Computed values

amorphous InGaZnO₄ (a-InGaZnO₄), O atom (bonded to 3 In and 1 Zn; 2.94 Å from the defect) at an O vacancy (charge 0; the missing O was bonded to 1 In, 1 Ga and 2 Zn; nearest metals In at 1.7 Å, Ga at 1.7 Å, Zn at 2.4 Å, Zn at 2.8 Å and In at 3.6 Å)
functional: HSE06 on r2SCAN geometries
remark: such values missed their lab check; a learned potential made the glass
¹⁷O C_Q: -1.32 MHz